O_i near the a-HfO₂/a-InGaZnO₄ interface, interface 1, 0.7 Å into a-InGaZnO₄, charge +1: bonded to 1 In + 1 O, charge -2: bonded to 1 Ga + 1 In + 1 Zn; r²SCAN (remark: one site in one model; includes a wider rearrangement of the stack; the defect moves or rebonds away from this site; not converged with the cell's size; its depth differs with its charge; the same calculation in HSE06 missed its lab check); disproportionation energy U_eff for 2 D^q → D^(q+1) + D^(q−1), q = -1: -0.58 eV
interstitial H near the interface of Al2O3 on cation-terminated In0.5Ga0.5As(001), 0.6 Å into the amorphous Al2O3 from interface 1, the upper cation-terminated (001) face of In0.5Ga0.5As against Al2O3, bonded to 1 O at charge +1, bonded to 1 O at charge -1; HISS (remark: one site in one model; includes a wider rearrangement of the stack; the H stays a proton, with its electrons on the stack's own atoms; not converged with the cell's size; the same calculation in HSE06 missed its lab check); disproportionation energy U_eff for 2 D^q → D^(q+1) + D^(q−1), q = 0: -1.10 eV
an O vacancy near the interface of amorphous SiO2 on β-Ga2O3(-201), 2.9 Å into the β-Ga2O3 from interface 1, at a site bonded to 4 Ga; TASK (remark: one site in one model; the same calculation in HSE06 missed its lab check); disproportionation energy U_eff for 2 D^q → D^(q+1) + D^(q−1), q = 0: 1.90 eV
interstitial H near the interface of Al2O3 on Al0.25Ga0.75N(0001), 2.1 Å into the amorphous Al2O3 from interface 2, the N face, (000-1), of Al0.25Ga0.75N against Al2O3, bonded to 1 O at charge +1, bonded to 2 Al at charge -1; HSE06 (remark: one site in one model; its depth differs with its charge; this method missed its lab check); disproportionation energy U_eff for 2 D^q → D^(q+1) + D^(q−1), q = 0: -3.08 eV
interstitial H near the interface of amorphous HfO2 on amorphous SiO2, 1.8 Å into the amorphous HfO2 from interface 1, bonded to 1 O at charge +1, bonded to 2 Hf at charge -1; HSE06 (remark: one site in one model; the H stays a proton, with its electrons on the stack's own atoms; not converged with the cell's size; its depth differs with its charge; this method missed its lab check); disproportionation energy U_eff for 2 D^q → D^(q+1) + D^(q−1), q = 0: -1.96 eV
H_i near the interface of In₀.₅Ga₀.₅As grown pseudomorphically on InP(001), 7.0 Å into InP off interface 1, relaxed to 1 P bond(s) at charge +1 and to 1 In bond(s) at charge -1; HISS (remark: one site in one model; its depth differs with its charge; the same calculation in HSE06 missed its lab check); disproportionation energy U_eff for 2 D^q → D^(q+1) + D^(q−1), q = 0: -0.70 eV
Ag_i near the a-HfO₂/a-InGaZn₄O₇ interface, on the amorphous InGaZn₄O₇ side of interface 2 at 3.7 Å, 4 O neighbours in the +5 state and 3 O + 3 Zn in the +1 state; HISS (remark: one site in one model; includes a wider rearrangement of the stack; involves a charge at which the stack's own anions bond to each other; the defect moves or rebonds away from this site; not converged with the cell's size; its depth differs with its charge); disproportionation energy U_eff for 2 D^q → D^(q+1) + D^(q−1), q = +4: -0.15 eV
O_i near the interfaces of Hf₀.₅Zr₀.₅O₂ with a SiO₂ interlayer on Si(001), 0.7 Å into the amorphous SiO2 from interface 2, the first interface of SiO2 with Hf0.5Zr0.5O2, bonded to 1 Hf + 2 Zr at charge 0, bonded to 1 Hf + 2 Si at charge -2; r²SCAN (remark: one site in one model; the defect moves or rebonds away from this site; its depth differs with its charge; the same calculation in HSE06 missed its lab check); disproportionation energy U_eff for 2 D^q → D^(q+1) + D^(q−1), q = -1: -2.91 eV
O vacancy near the a-SiO₂/monolayer-MoS₂ interface, 2-coordinated site (all Si) in amorphous SiO₂, 4.1 Å away from interface 1; r2SCAN+rVV10 (remark: one site in one model; includes a wider rearrangement of the stack; the same calculation in HSE06 missed its lab check); disproportionation energy U_eff for 2 D^q → D^(q+1) + D^(q−1), q = +1: -2.61 eV
interstitial H near the interface of amorphous Y2O3 on amorphous SiO2, 1.3 Å into the amorphous SiO2 from interface 1, bonded to 1 O at charge +1, bonded to 1 Si at charge -1; HISS (remark: one site in one model; includes a wider rearrangement of the stack; not converged with the cell's size; the same calculation in HSE06 missed its lab check); disproportionation energy U_eff for 2 D^q → D^(q+1) + D^(q−1), q = 0: -4.76 eV
interstitial O near the SiO₂/4H-SiC interfaces on both polar faces, 4H-SiC (0001) Si-face/SiO₂, interface 1, 0.3 Å into the 4H-SiC, charge 0 bonded to 1 C and 1 Si, charge -2 bonded to 2 Si; HSE06 (remark: one site in one model; its rebonding leaves an atom further out short of a bond; the defect moves or rebonds away from this site; its depth differs with its charge; this method missed its lab check); disproportionation energy U_eff for 2 D^q → D^(q+1) + D^(q−1), q = -1: -1.96 eV
arsenic vacancy near the interface of (110)-oriented GaAs with HfO₂, GaAs side of interface 1 (upper (110) face, against HfO₂), 0.9 Å deep, coordinated by 3 Ga + 1 Hf; HSE06 (remark: one site in one model; includes a wider rearrangement of the stack; not converged with the cell's size; this method missed its lab check); disproportionation energy U_eff for 2 D^q → D^(q+1) + D^(q−1), q = +2: -1.23 eV; disproportionation energy U_eff for 2 D^q → D^(q+1) + D^(q−1), q = +1: 1.77 eV; disproportionation energy U_eff for 2 D^q → D^(q+1) + D^(q−1), q = 0: -0.31 eV